Calculated properties

r²SCAN ΔSCF gives Ca_Ga in ZB gallium monoarsenide (charge -1, atom: As with 3 Ga at 2.40 Å and 1 Ca at 2.73 Å, 2.7 Å from the defect) (remark: such values missed their lab check; one k-point can split like atoms by about 0.3 eV) an E_B(As 3d) − E_B(As 3d, perfect crystal) of -0.87 eV, an initial-state term of ΔE_B(As 3d) (defective minus perfect crystal) of -0.98 eV and a core-hole screening component of the arsenic 3d XPS chemical shift vs. the defect-free crystal of 0.11 eV.
DD-PBE0 on HSE06 geometries predicts that H_i-N_P in zinc blende indium monophosphide (F-43m, cubic) (charge 0, spin 1/2, about C3v symmetry, nucleus: P with 4 In at 2.56 to 2.57 Å, 8.77 Å from the atom with the most spin, mean of 6 alike) has a local spin population from Voronoi analysis of 0.002 electrons.
r²SCAN+rVV10 predicts that monolayer boron phosphide on a polar monolayer of α-In2Se3-type Ga2S3 (2×2 on √3×√3 cells, rotated by 30°, the polar layer strained to fit, the polar layer's dipole towards boron phosphide, which lies on its fourfold side) (remark: not checked against measurements) has a valence band offset (boron phosphide's edge minus the polar layer's) of 0.451 eV, a valence band edge of boron phosphide relative to the vacuum below the polar layer of -6.862 eV, a conduction band offset (boron phosphide's edge minus the polar layer's) of -0.422 eV and a conduction band edge of boron phosphide relative to the vacuum below the polar layer of -5.784 eV.
optB88-vdW on rev-vdW-DF2 geometries gives an ordered monolayer of the amine C6H7N (R-NH2 → RNH2*, R = phenyl) on unfunctionalized RuO2(110) (molecular coverage 5.1 nm⁻², 2 per periodic cell) (remark: this kind of calculation missed its lab check; r2SCAN+rVV10's magnetism here may be an artefact; such changes were mostly too negative; noisy by about 0.05 eV; without spin, though the layer may be magnetic) a ΔΦ of -2.18 eV.
RPBE//r²SCAN+rVV10 predicts that the reaction NH3(g) → NH2* + H* (dissociative adsorption; NH2 goes to the In atom and H to the As atom) at two bonded surface atoms (bare In and bare As) on clean (110)-oriented InAs surface (periodic surface cell, 1.57 nm²) (remark: not checked against measurements) has an adsorption energy before reaction (negative if bound) of -0.62 eV and a reaction energy with the separated reactants as the zero of energy, to the product of 1.00 eV.
HSE06 on r²SCAN geometries gives a Zn atom (bonded to 4 O and 1 H; to 5 O without the defect; 1.69 Å from the defect) at interstitial H (charge -1; as H on metal; nearest metals Zn at 1.7 Å, Zn at 1.7 Å, Ga at 3.1 Å, Ga at 3.2 Å and Ga at 3.4 Å) in non-crystalline Ga-Zn oxide of metal composition Ga:Zn = 1:1 (remark: such values missed their lab check; a learned potential made the glass; usually not the lowest form at this charge) a nuclear quadrupole coupling constant C_Q of ⁶⁷Zn of 23.5 MHz.
r2SCAN meta-GGA gives BeSe (F-43m) (in shear on (111) along [11-2], other stresses relaxed) a ΔV/V_0 at shear strain γ = 1.4% of 0.0 %, a ΔV/V_0 at shear strain γ = 3.5% of 0.0 %, a ΔV/V_0 at shear strain γ = 7% of 0.0 %, a ΔV/V_0 at shear strain γ = 10.5% of -0.1 %, a ΔV/V_0 at shear strain γ = 14% of -0.1 % and a ΔV/V_0 at shear strain γ = 17.5% of -0.3 %.
RPBE//r²SCAN+rVV10 gives the reaction Si-H* + InCl3 → Si-InCl2* + HCl (ligand exchange on a hydrogen-ended surface) on H/Si(100)-(2×1) with one H at each end of every dimer (slab area 1.18 nm² per cell) (remark: not checked against measurements; other bonds change too) a ΔE_rxn (separated reactants → separated products) of 0.32 eV, a reaction energy from isolated reactants to adsorbed products (before desorption) of 0.42 eV and an E_des of the gas-phase product of -0.10 eV.
HSE06 + one-dimensional multiphonon theory gives Ir_Ti in rutile titanium(IV) oxide (M_tot = 2 μ_B at q = +3, M_tot = 3 μ_B at q = +2) (remark: the spin is unsure; depends on the cell's size; the host also self-traps holes; other routes probably dominate; such values missed their lab check badly, and real capture can be far faster) a hole capture cross section by direct multiphonon emission at room temperature for the defect in charge state +2 of 1.4e-20 cm², a hole capture cross section by direct multiphonon emission at 150 K for the defect in charge state +2 of 1.7e-20 cm², a hole capture cross section by direct multiphonon emission at 450 K for the defect in charge state +2 of 1.2e-20 cm², a C_p (300 K, direct multiphonon capture, defect charge q = +2 before capture) of 1e-13 cm³/s and an apparent activation energy E_σ for hole capture at charge +2, from the cross-section near 300 K of -0.01 eV.
r²SCAN with semicore states predicts that an O atom (bonded to 3 Zn at 1.83 to 1.97 Å) in non-crystalline Ga-Zn oxide of metal composition Ga:Zn = 1:2 (no defects, quench #4) (remark: such values missed their lab check; a learned potential made the glass) has an electric quadrupole coupling constant C_Q of the O-17 nucleus of 5.19 MHz.
PBEsol ΔSCF on HSE06 geometries gives an O atom (bonded to 1 O at 1.45 Å, 1 Hf at 2.11 Å and 1 In at 2.17 Å; 4.5 Å from the defect's centre; 0.2 Å into the amorphous In2O3 from the interface) at Al on In's site with added H (charge +3; 4.1 Å into the amorphous In2O3 from the interface) in a stack of amorphous In2O3 capped with amorphous HfO2 (remark: atoms' shifts narrowly missed their lab check; one small model of the interface; includes a wider rearrangement of the stack) an O 1s core-level shift with respect to the mean binding energy in the interior of a-In2O3 without the defect of 2.61 eV, an initial-state component of the O 1s binding-energy shift, referenced to the average peak position inside the pristine a-In2O3 of 2.34 eV and an O 1s CLS, screening part (ref. mean line inside defect-free a-In2O3) of 0.27 eV.
r²SCAN+rVV10 gives a surface O atom (bonded to 3 In, and to C of the adsorbate; 0.2 Å above the adsorbate-free surface's top heavy atom) beside intact adsorbed hexafluoroacetylacetone (enol) on bare bixbyite In2O3(111) (coverage 0.56 per nm²) a shortest O-In bond distance of 2.30 Å, a longest O–In bond length of 2.45 Å and a bond length between surface O and adsorbate C of 1.41 Å.
r2SCAN meta-GGA gives InGaZnO4 (R3m) with La on 6.25% of the Zn sites (7.7×10²⁰ cm⁻³) (crystal with Ga and Zn in separate layers, periodic array of neutral dopants, at the undoped r2SCAN lattice, no spin-orbit coupling) (remark: not checked against measurements) a number of free electrons donated by each dopant atom of 1.
HSE06 ΔSCF gives a Si atom (bonded to 3 O at 1.62 to 1.68 Å and 1 Si at 2.48 Å; 1.3 Å from the defect's centre; 3.9 Å into the amorphous SiO2 from the interface) at an O vacancy (charge 0; 5.1 Å into the amorphous SiO2 from the interface) in a stack of SiO2/Si3N4 (remark: atoms' shifts narrowly missed their lab check; one small model of the interface; the frozen core made Si's shifts 12% too large in test molecules; includes this model's interface dipole) a Si 2p core-level shift with respect to the mean binding energy in the interior of a-Si3N4 without the defect of 1.00 eV.
r²SCAN+rVV10 predicts that the band of the O-H stretch of OH bonded to two Al (the lower in wavenumber of 2 such; one mode per cell) at the reacting site before the step O-H* + Si(nPr)Cl3 → O-Si(nPr)Cl2* + HCl on hydroxylated α-Al2O3(0001) with a bridging OH density of 15.3 nm⁻² (supercell cross-section 1.4 nm²) (remark: such values missed their lab check in r2SCAN+rVV10) has a harmonic frequency of 3806 cm⁻¹, an anharmonicity-corrected wavenumber (Morse model) of 3619 cm⁻¹ and a harmonic frequency with H replaced by D of 2769 cm⁻¹.
r2SCAN meta-GGA gives Bi_Y in cubic yttrium sesquioxide (Ia-3, cubic) (Y site with O coordination number 6 and average bond distance 2.28 Å, supercell moment 0 μB for charge +2, 1 μB for charge +1) (remark: one charge is never the lowest (negative U); such values missed their lab check) a photoluminescence linewidth at 0 K for recombination of a conduction-band electron with the defect in charge state +2 of 0.66 eV.
binary-encounter-Bethe (BEB) theory on G0W0 levels//ωB97X-D3(BJ) gives gaseous ScCl3(NH3) (name: amminetrichloroscandium) (remark: not checked against measurements) a maximum total EI cross section of 17.1 Å² and an electron energy at the ionization cross section maximum of 70 eV.
ωB97X-D3(BJ) predicts that the homogeneous gas-phase protolytic reaction between Al(C2H5)2(OH) and H2O producing Al(C2H5)(OH)2 and C2H6 has a reacting Al-C bond length in reactant 1 of 1.95 Å, a MBO of the reacting Al–C bond in reactant 1 of 1.04, a Hirshfeld charge of Al in the first reactant of 0.60 e, a length of the reacting H–O bond in the second reactant of 0.96 Å and a Mayer bond order (MBO) of the reactive H–O bond in the second reactant of 1.00.
rev-vdW-DF2 predicts that the reaction Si2H6* → 2 SiH3* on Si-terminated Mo3Si(110) precovered with 5.9 I per nm² (1.35 nm² cell) (remark: this method missed its lab check on clean surfaces' barriers; an adsorbed state may be short-lived; the layer rearranges into a higher form than its reference, and a lower one may exist) has an E_a of the reverse step, with the products adsorbed apart as the reference of 1.04 eV.
r²SCAN with semicore states gives a Ga atom (bonded to 4 O at 1.85 to 1.89 Å) in amorphous Ga2O3 (defect-free, quenched sample 6) (remark: such values missed their lab check; a learned potential made the glass) a ⁷¹Ga NMR quadrupolar coupling parameter C_Q of 20.0 MHz.
r2SCAN meta-GGA gives SiC (carborundum) (F-43m, cubic) (under uniaxial strain perpendicular to (111), in-plane lattice parameters fixed) a true tensile stress at 1.2% strain of 6.72 GPa, a true tensile stress at 3% strain of 16.0 GPa, a true tensile stress at 6% strain of 29.3 GPa, a true tensile stress at 9% strain of 39.4 GPa, a true tensile stress at 12% strain of 45.9 GPa and a true tensile stress at 15% strain of 47.7 GPa.
G₀W₀@r²SCAN + r²SCAN relaxation energies gives Si_i in A-lanthanum sesquioxide (remark: r2SCAN misplaces the host's 4f levels; a lower state may be missing; an unsure finite-size correction; the host's gap may be too narrow; not converged with the cell's size; not checked against measurements) a transition level ε(+4/+2) measured from the VBM of 3.68 eV.
r2SCAN meta-GGA predicts that W-for-Al substitution at the coincidence-site-lattice interface of NiAl(110) with O-terminated α-quartz SiO2(0001) (one solute per 1.74 nm² of interface, lattice-matched at 15:8 surface cells with a 30° twist, mismatch strain of 2.9% and 0.8% taken up by SiO2) (remark: not checked against measurements; an idealized interface, with no sites tried inside the SiO2; the partner has distorted) has an impurity segregation energy at the most favourable site with respect to a substitutional lattice site in bulk NiAl (negative = exothermic) of -0.71 eV.
HISS gives S on O's site next to a vacancy of O in monoclinic HfO2 (P21/c) (on the O site with 3 Hf neighbours at a mean 2.08 Å and the O site with 3 Hf neighbours at a mean 2.08 Å, net spin 1 μB at charge +1 and 0 μB at charge 0, in a metastable form at charge 0) (remark: the host also self-traps holes; such values missed their lab check) a full width at half maximum of the emission band at 0 K for hole capture at charge 0 of 0.47 eV.